C_O near the interface of an a-SiO2 layer on a-InGaZnO4 (model #2), 3.4 Å into the amorphous InGaZnO4 from interface 2 / DFT (r2SCAN) (remark: one site in one model; one charge is only metastable; the glass itself may hold the carrier; includes a wider rearrangement of the stack; its depth differs with its charge; the same calculation in HSE06 missed its lab check) / E_t − E_v (+4/-2), a-InGaZnO4: 1.85 eV
near-interface C_O plus F in an a-Al2O3/a-InGaZnO4 stack, 1.2 Å into the amorphous InGaZnO4 from interface 1 / HISS (remark: one site in one model; the glass itself may hold the carrier; a nearby site is lower; a lower state of another sort isn't counted; includes a wider rearrangement of the stack; an unsure charge correction; its depth differs with its charge; the same calculation in HSE06 missed its lab check) / E_t − E_v (+5/+3), a-InGaZnO4: 3.52 eV
V_O–S complex near the a-HfO2/a-InGaZnO4 interface, 0.0 Å into the amorphous HfO2 from interface 1 / TASK (remark: one site in one model; a metastable level in HSE06; the glass itself may hold the carrier; the passivant doesn't stay bonded at the defect; includes a wider rearrangement of the stack; the same calculation in HSE06 missed its lab check) / E_t − E_v (+5/+4), a-InGaZnO4: 0.75 eV